Q: What does r²SCAN give for CuMnSnSe4 (Imma)?
A: The DOS within ~0.4 eV of EF is 0.301 states/eV per atom, the spin polarization near EF is 67.33 % and the maximum local spin moment is 4.103 Bohr magnetons.

Task: estimate the r²SCAN result for a neutral Cu-on-Ag antisite (next to 2 Ag, 6 Cu and 4 Sn) in Ag2Cu3NiSn2 (Pm) (32-atom cell).
Answer: DOS within ~0.4 eV of EF 0.351 states/eV per atom

Task: estimate the optB88-vdW result for palladium at the rhodium position (Pd(Rh)) (site 1 of 2) in RhAl2 (P-62m) (Pd doping level: 16.7%).
Answer: DOS within ~0.4 eV of EF 0.280 states/eV per atom

Q: What does HISS give for AgCu6 (I4/mmm)?
A: The DOS within ~0.4 eV of EF is 0.217 states/eV per atom.

Q: What does v2-sregTM give for MgInBi (Pnma)?
A: The DOS within ~0.4 eV of EF is 0.253 states/eV per atom.

Q: What does r²SCAN give for neutral antimony on the selenium site (Sb(Se)) in AgCu2SbSe4 (I-42m) (simulation box of 32 atoms)?
A: The DOS within ~0.4 eV of EF is 0.325 states/eV per atom.

Q: What does GGA-PBEsol give for a neutral Fe vacancy in BaEuFe2O5 (P4/mmm) (36-atom cell) (remark: not the ground state)?
A: The DOS within ~0.4 eV of EF is 1.031 states/eV per atom, the spin polarization near EF is 41.18 %, the net spin magnetic moment per cell is 49.87 Bohr magnetons and the maximum local spin moment is 6.249 Bohr magnetons.

Task: estimate the HSE06 result for HfPd5Al (P4/mmm).
Answer: DOS within ~0.4 eV of EF 0.152 states/eV per atom, shear modulus (VRH average) 70.13 GPa, VRH Young's modulus 184.3 GPa, elastic stiffness coefficient c11 237.3 GPa, elastic stiffness coefficient c12 131.2 GPa and elastic stiffness coefficient c13 127.7 GPa

Q: What does GGA-PBEsol give for a neutral vacancy on the lanthanum sublattice (V(La)) in BaLaTe2 (P4/mmm) (simulation box of 32 atoms) (remark: doubtful)?
A: The DOS within ~0.4 eV of EF is 0.341 states/eV per atom.

Task: estimate the PBEsol+SOC result for MgTaRuCo (F-43m).
Answer: DOS within ~0.4 eV of EF 0.323 states/eV per atom

Q: What does LDA give for iridium at the cobalt position (Ir(Co)) in Sc3CoAl5 (Amm2) (on 1 of 4 sublattice sites)?
A: The DOS within ~0.4 eV of EF is 0.545 states/eV per atom.

Task: estimate the HSE06 result for Br substituting for Se in Cu2HgSnSe2Te2 (C2) (1 in 8).
Answer: DOS within ~0.4 eV of EF 0.097 states/eV per atom